orthorhombic PtPd5Si3 (Amm2, No. 38), neutral antisite Si on the Pt sublattice, supercell size: 36 atoms by PBE => density of states within about 0.4 eV of the Fermi level 0.232 states/eV per atom
MgAl2H8 (magnesium alanate), neutral Al-site vacancy in a sheet, 44-atom host supercell, chemical potentials taken from the elemental phases by SCAN (remark: doubtful: it includes the strain energy of another functional's geometry) => formation energy 6.76 eV